| Crystal | Space group | System | Theory | Remark | Result |
|---|---|---|---|---|---|
| Mo3WN4 | P-6m2 | +0.8% uniaxial strain along [11-20] | HSE06 hybrid DFT | - | DOS within ~0.2 eV of EF 0.376 states/eV per atom; E(ε) − E(0) 1.126 meV/atom; longitudinal stress in uniaxial tension (+) or compression (−) 4.481 GPa |
| stannite Cu2HgSiTe4 | I-42m, #121 | +1.6% uniaxial strain along [100], other dimensions held | DFT (PBEsol) | without LO-TO splitting | top zone-centre optical mode 340 1/cm |
| Cd3Mg3S5Te | P3m1, #156 | - | HSE06 hybrid DFT | - | E_form -1.08 eV atom⁻¹ |
| CaCuSi3 | I4mm, #107 | - | MS0 | doubtful: it includes the strain energy of another functional's geometry | E_form -0.12 eV atom⁻¹ |
| Ti6AlSb2 | P-62m, #189 | - | DFT (PBEsol) | - | volume 17.8 A^3/atom |
| hafnium(IV) nitride | R-3m, #166 | - | DFT (PBEsol) | - | minimum optical phonon frequency ω_min at the Γ point (imaginary modes negative) 62.77 1/cm |
| BaMgGaSn2 | I-4m2 | - | HSE06 hybrid DFT | - | bulk elastic modulus 39 GPa |
| Cd4Zn2Se5Te | P3m1 | at 2 GPa | DFT (PBEsol) | - | volume 26.2 A^3/atom |
| Au2SnGeTe4 | Fmm2, #42 | on the lattice of Ag2SnGeTe4 | optB88-vdW | - | DOS within ~0.2 eV of EF 0.284 states/eV per atom |
| ordered BaSn0.5Ge0.5 | C2, #5 | - | DFT (PBEsol) | - | DOS within ~0.4 eV of EF 0.493 states/eV per atom |
| AgPbAsO4 | P-1, #2 | - | r2SCAN meta-GGA | - | E_form -1.20 eV atom⁻¹ |
| LaInO3 | P63/mmc | -3% uniaxial strain along [11-20] | DD-PBE0 | - | theoretical bandgap 4.26 eV |
| CaMgSe2 | P4/mmm | - | TASK | - | theoretical bandgap 3.64 eV |
| MoAl4 | I4/m, #87 | - | RPA@r²SCAN | - | E_form -0.23 eV atom⁻¹ |
| NiSe6Br2 | P-1, #2 | on the lattice of PdSe6Br2 | r2SCAN meta-GGA | - | theoretical bandgap 0.75 eV |
| Zr3Pt3Ge2C | I-4m2, #119 | - | DFT-LDA | - | hole eff. mass (directional harmonic avg.) 0.323 mₑ |
| BaSrSi | F-43m, #216 | - | AM05 | - | minimum optical phonon frequency ω_min at the Γ point (imaginary modes negative) 101.8 1/cm |
| LiCdP | P63mc, #186 | - | optPBE-vdW | - | average electron effective mass 0.04 mₑ |
| HfSeTe | P3m1, #156 | at 1.5 GPa | sX-LDA | - | theoretical bandgap 0.00 eV |
| Zr2NS | P63/mmc, #194 | - | MACE-MPA-0 (machine-learned potential) | - | single-crystal elastic constant C44 102.4 GPa; Poisson's ratio (Voigt–Reuss–Hill average) 0.256; longitudinal sound velocity vl (polycrystalline) 6.785 km/s; shear sound speed (polycrystalline) 3.887 km/s; Debye characteristic temperature from elastic data 518.6 K |
| Rb4BiAsSb4 | Fmm2 | - | PET-MAD-S 1.6 (machine-learned potential) | doubtful: it relaxed to a cell whose proportions differ from the given one's by over 8% | bulk elastic modulus 11 GPa |
| Au2MgSiTe4 | I-4, #82 | - | r2SCAN meta-GGA | without LO-TO splitting | top zone-centre optical mode 329 1/cm |
| HfTiCu | I4mm | -1.5% uniaxial strain along [100] | HSE06 hybrid DFT | - | DOS within ~0.2 eV of EF 0.365 states/eV per atom; average band velocity magnitude at EF 4.322 10⁵ m/s; E(ε) − E(0) 1.744 meV/atom; longitudinal stress in uniaxial tension (+) or compression (−) -2.353 GPa |
| Nb3Ru | Fm-3m, #225 | at 15 GPa | HISS | without LO-TO splitting | top zone-centre optical mode 263 1/cm |
| CdAg2VS4 | I-4, #82 | - | HSE06 hybrid DFT | - | highest spin moment of any atom 1.003 μ_B |
| AgAuCdGeTe4 | I-4, #82 | - | DFT (PBEsol) | - | volume 31.1 A^3/atom |
| TiTa3V2N6 | R32, #155 | - | optB86b-vdW | - | DOS within ~0.4 eV of EF 0.361 states/eV per atom |
| InPd5As | P4/mmm, #123 | - | r2SCAN meta-GGA | - | volume 16.2 A^3/atom |
| Na4ZnP2 | R-3m, #166 | - | DFT (PBEsol) | - | E_form -0.36 eV atom⁻¹ |
| Mg4Sc4ZnCu | Cmmm, #65 | - | SCAN+rVV10 | - | volume 20.8 A^3/atom |
| MgPd2Ga | Cmcm, #63 | - | PET-OMat-S (machine-learned potential) | - | volume 15.5 A^3/atom |
| Hf2ZrLiN | P4/mmm | - | r2SCAN meta-GGA | - | E_form -0.60 eV atom⁻¹ |